First-principles data

ordered Hf0.25Zr0.25Ti0.5O2 (space group C222, No. 21) by GGA-PBEsol → unit-cell edge length a 5.491 Å, lattice constant b 10.09 Å, c lattice constant 5.492 Å, density 5.389 g/cm3, ⟨dNN⟩ 1.979 Å, minimum first-shell coordination distance d_min of O 1.967 Å
V4PbO8 (space group C2/m) by PBE+U → unit-cell edge length a 10.56 Å, lattice constant b 5.928 Å, c lattice constant 7.010 Å, angle between the a and c axes of the conventional cell 120.2 deg
ordered In0.25Ga0.25Al0.5N (space group Cm, No. 8), ε_[001] = +1.5%, uniaxial by GGA-PBE → unit-cell edge length a 12.03 Å, lattice constant b 3.234 Å, c lattice constant 11.48 Å, density 4.984 g/cm3, ⟨dNN⟩ 1.944 Å, minimum first-shell coordination distance d_min of Ga 1.925 Å
ordered W0.5Mo0.5N (space group P3m1, No. 156), ε_[11-20] = +0.5%, uniaxial by GGA-PBE → unit-cell edge length a 2.939 Å, c lattice constant 6.348 Å, density 10.73 g/cm3, ⟨dNN⟩ 1.994 Å, minimum first-shell coordination distance d_min of Mo 2.003 Å, distance from molybdenum to the furthest atom in its first coordination sphere 2.060 Å